Computed values

With rMS-RPBEl, we obtain for a neutral Sr vacancy (next to 4 Au and 8 Ge) in Sr2AuGe3 (Fmmm) (24-atom cell, from the pure elements) (remark: doubtful: it includes the strain energy of another functional's geometry) a defect formation enthalpy ΔHf of 2.99 eV. With HSEsol, we obtain for a (10-10)-oriented trigonal Mo2CoNi2Si4 surface (#164) (thickness t = 9.8 Å) a work function Φ of 4.67 eV. With GGA-PBEsol, we obtain for the (100) surface of Ag3Al (C2/m) (8.0 Å film) a work function Φ of 4.38 eV. With GGA-PBEsol, we obtain for a (100)-oriented film of K2NaNbSe4 (thickness ≈ 12 Å, indices referred to the ordered cell) a conduction band minimum below the vacuum level of 4.00 eV. With GGA-PBEsol, we obtain for neutral H in an interstitial position in monoclinic KVS2O8 (#12) (36 atoms per supercell) a DOS within ~0.4 eV of EF of 0.251 states/eV per atom, a spin polarization P close to the Fermi level of 100 %, a total magnetic moment per cell of 7 μB and a maximum spin magnetic moment on a single atom of 1.853 μB. Calculations on a (10-10) film of Sc3As2S (about 10 Å thick ({211} on the underlying cubic axes)) with r²SCAN yield a work function Φ of 3.86 eV. With LDA, we obtain for a (110) film of RbScO2 (about 10 Å thick (on the ordered crystal's own axes), with Cs for the outermost Rb) a conduction band minimum below the vacuum level of 1.72 eV. Calculations on Al substituting for Zn in Ba2ZnSi3 (Fmmm) (1 in 4) with r²SCAN yield an a-axis length of 8.357 Å, a b of 10.29 Å, a c lattice constant of 14.48 Å, a ⟨dNN⟩ (dopant site, 3-fold coordination) of 2.467 Å and a ΔV_atom/V_atom of 0.411 %. With MS-PBEl, we obtain for a (001)-oriented orthorhombic NbSn surface (#63) (thickness t = 11.1 Å) a work function Φ of 3.59 eV. Calculations on hexagonal TiGe2 (#180) with LDA (remark: doubtful: it includes the strain energy of another functional's geometry) yield an enthalpy of formation of -0.51 eV atom⁻¹. With r²SCAN, we obtain for a (11-20)-oriented hexagonal CaZnSi surface (#194) (thickness t = 6.3 Å) a work function Φ of 4.06 eV. Calculations on a Sb-for-Ge substitution (site 2 of 2) in tetragonal BaCaRh2Ge2 (#99) (site fraction 1/8) with HSE12s (remark: doubtful: the average over energy may be far from the value at the Fermi level itself, and can even change the other way) yield a DOS within ~0.4 eV of EF of 0.396 states/eV per atom. Calculations on a neutral Ir vacancy in MgIrAgIn (F-43m) (32-atom cell, from the pure elements) with r²SCAN+SOC (remark: doubtful) yield a defect formation enthalpy ΔHf of 0.13 eV. Calculations on a (100)-oriented monoclinic Pt2Pd4In surface (#12) (thickness t = 8.6 Å) with WC yield a calculated bandgap of 0.00 eV. Calculations on Sb substituting for Sn in ZrSnS2Se2 (P-3m1) (1 in 4) with vdW-DF-cx (remark: doubtful: the moment doesn't fit the electron count, so bands are partly filled on this k-mesh) yield a total magnetic moment per cell of 0.552 μB and a maximum spin magnetic moment on a single atom of 0.085 μB. With TM, we obtain for monoclinic La4Br5Cl (#12) (remark: doubtful: it includes the strain energy of another functional's geometry) an enthalpy of formation of -1.88 eV atom⁻¹. Calculations on a (101)-oriented tetragonal TiTa4Mo5 surface (#123) (thickness t = 9.4 Å) with optPBE-vdW yield a work function Φ of 4.11 eV. Calculations on Fe substituting for Cu in SrCu2O2 (I41/amd) (1 in 12) with HISS yield a calculated widest gap in the density of states around EF of 2.000 eV, a calculated HOMO-LUMO gap of 2.000 eV, a total magnetic moment per cell of 3 μB and a maximum spin magnetic moment on a single atom of 2.810 μB. As measured, SrCu2O2 (I41/amd) has a band gap of 3.2 eV (p-type). Calculations on a (101)-oriented tetragonal CeCoGeH surface (#129) (thickness t = 10.4 Å) with HISS yield a calculated bandgap of 0.00 eV. With HSE06, we obtain for a (100)-oriented tetragonal FePtNi2 surface (#139) (thickness t = 5.5 Å) (remark: doubtful: the cells may be in different spin or electronic states, so their differences needn't come from the stated change) a work function Φ of 4.53 eV. Calculations on a Te-for-Al substitution in Rh2O3(II)-type Al2O3 (6.25% Te doping) with HSE06 yield an a-axis length of 7.073 Å, a b of 4.887 Å, a c lattice constant of 5.010 Å, a ⟨dNN⟩ (dopant site, 6-fold coordination) of 2.230 Å and a ΔV_atom/V_atom of 4.647 %. With r²SCAN+D3(BJ)-ATM, we obtain for rhombohedral La2AsTe (#166) a DOS within ~0.4 eV of EF of 0.408 states/eV per atom. Calculations on a Ti-for-Co substitution in cubic Laves phase NbCo2 (site fraction 1/16) with r²SCAN yield a reflectance R at λ = 589 nm of 59.61 %, a real refractive index (589 nm) of 3.141, an optical extinction coefficient at a wavelength of 589 nm of 3.736, a real refractive index (193 nm) of 1.037 and an optical extinction coefficient at a wavelength of 193 nm of 2.630. With PET-OMat-S (machine-learned potential), we obtain for tetragonal IrCo4 (#139) a bulk modulus B of 181 GPa. Calculations on a (110)-oriented tetragonal HfZr5In4 surface (#123) (thickness t = 8.8 Å) with HSE06 yield a DOS within ~0.2 eV of EF of 0.879 states/eV per atom. Calculations on a neutral Zn-on-Bi antisite defect in trigonal ZnBi2O6 (#162) (27 atoms per supercell) with HSE06 (remark: doubtful: the run may have ended in a false, metastable or unconverged electronic or spin state) yield a calculated widest gap in the density of states around EF of 0.777 eV and a calculated HOMO-LUMO gap of 0.000 eV. Experiment gives ZnBi2O6 (P42/mnm) a band gap of 1.8 eV (approximate, n-type conducting). Calculations on a (110)-oriented tetragonal Nb5Mo4Co surface (#123) (thickness t = 6.8 Å) with GGA-PBEsol yield an E_surf of 2.79 J/m². With MS-PBEl, we obtain for orthorhombic CaPbCu2As2F2 (#74) a DOS within ~0.4 eV of EF of 0.369 states/eV per atom. Calculations on InGaAl4N2P4 (Cm) with r²SCANh yield a V/N of 17.4 Å^3/atom. Calculations on a (001)-oriented tetragonal La5PSe4 surface (#139) (thickness t = 15.0 Å) with HSE06 yield a work function Φ of 2.17 eV. With GGA-PBEsol, we obtain for In3Ga2Te5 (I4/mmm) a lowest optical-branch frequency at the BZ center (negative for an imaginary mode) of 26.47 1/cm. Calculations on a (110)-oriented cubic TiIrCuAl surface (#216) (thickness t = 6.4 Å) with HISS+SOC yield a calculated bandgap of 0.00 eV.